First-principles data

According to PBEsol ΔSCF on r2SCAN+rVV10 geometries, a surface Ru atom (bonded to 6 Al and 4 Ru, and to Cl and Mo of the adsorbate; 0.2 Å above the adsorbate-free surface's top heavy atom) beside reacted MoOCl4 (split into Cl3MoO (on Al and Ru) and Cl (on Al and Ru)) on pristine RuAl (110) facet (adsorbed at an areal density of 1.00/nm²) (remark: its lab check passed, but had no case like this; its calibration, in a metal, may not carry over; other products may be lower) has a Ru 3d5/2 BE (vs. E_F, one-point calibration to experiment) of 278.92 eV.
At the PBEsol ΔSCF on r2SCAN+rVV10 geometries level, a surface Ru atom (bonded to H and 9 Ru, and to Si of the adsorbate; 0.1 Å above the adsorbate-free surface's top heavy atom; one of 2 alike) beside reacted SiH3(NEt2) (split into C4H10NSi (on Ru) and 3 × H (on Ru)) on clean Ru(0001) (adsorbed at an areal density of 0.99/nm²) (remark: its lab check passed, but had no case like this; other products may be lower) shows a Ru 3d5/2 BE (vs. E_F, one-point calibration to experiment) of 279.63 eV and a Ru 3d5/2 core-level shift with respect to the substrate line of -0.37 eV.